DFT results

Formula	System	Theory	Remark	pre-reaction adsorption energy (negative = energetically favorable) [eV]	Final-state energy with the by-product desorbed, referenced to the isolated reactants [eV]	Reaction energy from isolated reactants to adsorbed products (before desorption) [eV]	Gaseous product desorption energy [eV]
(101) surface of α-cristobalite SiO2 with 4.9 Q³ silanols per nm²	reaction O-GeCl3* + H2O → O-GeCl2(OH)* + HCl (co-reactant's ligand exchange; following O-H* + GeCl4 → O-GeCl3* + HCl; the grafted Ge is bonded to one O of the surface), simulation cell of area 1.63 nm²	rev-vdW-DF2//r²SCAN+rVV10	not checked against measurements	-0.69	0.08	-0.37	0.45